DFT results

aqueous [Ge(H3SiO4)2(OH)4]²⁻ ion, octahedral, singlet, ligand bound by 2 O, protonated at O ×6; ligand, in any protonation state: silicate by ωB97M-V/SMD//B3LYP-D4 with no outer waters -> lowest Wiberg bond order from Ge to the ligand's O 0.47, highest Wiberg bond order from Ge to the ligand's O 0.52, lowest Wiberg bond order from Ge to hydroxide 0.53, highest Wiberg bond order from Ge to hydroxide 0.59